Calculated properties

Q: What does PBE+D3(BJ) give for PtVTe4 in P2/m, No. 10 (+0.75% [001] uniaxial strain)?
A: The lattice parameter along the a axis is 5.633 Å, the unit-cell edge length b is 3.821 Å, the c is 6.899 Å, the ρ is 8.461 g/cm³, the mean nearest-neighbour distance is 2.695 Å and the minimum first-shell distance around Te is 2.679 Å.

Q: What does DFT-PBEsol give for AgCo in P63/mmc, No. 194 (keeping the CoPd lattice)?
A: The mean nearest-neighbour distance is 2.599 Å and the Ag-site bond length averaged over the 12 nearest neighbours is 2.623 Å.